DFT results

formula  space group  method  result
SrNi(PO4)2  C2/m, #12  r2SCAN+U  modulus of elasticity in shear 56.8 GPa; Young modulus 139 GPa; Poisson's coefficient ν 0.23; crystal density 3.92 g/cm3; bulk modulus under hydrostatic loading 76.3 GPa; universal anisotropy index A^U 0.69
YZr3  Cmcm, #63  r2SCAN meta-GGA  real dielectric function ε1(633 nm) -2.3; absorptive part ε2 of the complex permittivity for 633 nm light 28
BaInF5  P21/c  r2SCAN meta-GGA  E(VB) − E(VB−1) 0.00 eV
LaCuAuGa2  Imm2, #44  r2SCAN meta-GGA  La 5d orbital occupancy per atom 2.2; lanthanum 5d band centre (filled states only, Fermi level at zero) -2.36 eV; La 4f orbital occupancy per atom 0.2; lanthanum 4f band centre (filled states only, Fermi level at zero) -1.83 eV; Cu 3d orbital occupancy per atom 9.7; copper 3d band centre (filled states only, Fermi level at zero) -3.02 eV
CCl2F2  Fdd2  r2SCAN+rVV10  bulk modulus B0 9 GPa
FePtCu  P21/m, #11  r2SCAN meta-GGA  mean Bader charge on iron atoms 0.70 e; mean Bader charge on platinum atoms -0.83 e; mean Bader charge on copper atoms 0.13 e
CuAl  P21/m, #11  r2SCAN meta-GGA  mean Cu Bader volume 18.3 Å^3; mean Al Bader volume 8.8 Å^3
Ba2Au7Ga2  C2/m, #12  r2SCAN meta-GGA  ε2 at 3 eV excluding the intraband (Drude) term 10; ε2 at 5 eV excluding the intraband (Drude) term 4.8
CoRhSb2  P-3m1  r2SCAN meta-GGA  mean Bader charge on cobalt atoms -0.12 e; mean Bader charge on rhodium atoms -0.54 e; mean Bader charge on antimony atoms 0.33 e
Sc8As3Se4  C2/m, #12  r2SCAN meta-GGA  Sc 3d orbital occupancy per atom 1.9; scandium 3d band centre (filled states only, Fermi level at zero) -2.88 eV; As 4s orbital occupancy per atom 1.6; arsenic 4s band centre (filled states only, Fermi level at zero) -11.62 eV; As 4p orbital occupancy per atom 4.1; arsenic 4p band centre (filled states only, Fermi level at zero) -3.43 eV
Ba2EuO4  I4/mmm  r2SCAN meta-GGA  magnetization M 0.71 μ_B/atom
ordered Hf0.5Ti0.5Sb0.5As0.5  P-6m2, #187  r2SCAN meta-GGA  ħω_p 2.15 eV; rms electron group velocity at EF 3.19 ×10⁵ m/s; ρλ 37.6 ×10⁻¹⁶ Ω m²; min. plasma freq. 1.86 eV; maximum Drude plasma frequency 2.28 eV; ρ0λ along the best axis 33.2 ×10⁻¹⁶ Ω m²